Simulation summary

Within r²SCAN, interstitial Ru in InAl3As4 (P-43m) (an ordered alloy) is found to have a QTAIM charge of the Ru atom with the defect in the +2 charge state of -0.25 e, a QTAIM charge of the Ru atom with the defect in the +1 charge state of -0.42 e, a QTAIM charge of the Ru atom with the defect in the 0 charge state of -0.58 e and a QTAIM charge of the Ru atom with the defect in the -2 charge state of -1.52 e.